DFT results

[r2SCAN+rVV10] C15H10F2N2O5 (space group Pc): mean C Bader volume = 9.2 Å^3, mean H Bader volume = 5.6 Å^3, mean O Bader volume = 15.4 Å^3, mean N Bader volume = 10.4 Å^3, mean F Bader volume = 14.1 Å^3
[r2SCAN] Y2Pd4AlSi3 (space group P-4m2): mean Y Bader volume = 15.3 Å^3, mean Pd Bader volume = 22.0 Å^3, mean Al Bader volume = 7.7 Å^3, mean Si Bader volume = 15.6 Å^3
[r2SCAN] YMgPt2Ge2 (space group P-3m1): mean Y Bader volume = 15.3 Å^3, mean Mg Bader volume = 5.4 Å^3, mean Pt Bader volume = 26.1 Å^3, mean Ge Bader volume = 18.2 Å^3
[r2SCAN] Pu2Rh3Si (space group R-3m): mean Pu Bader volume = 18.5 Å^3, mean Rh Bader volume = 17.6 Å^3, mean Si Bader volume = 13.2 Å^3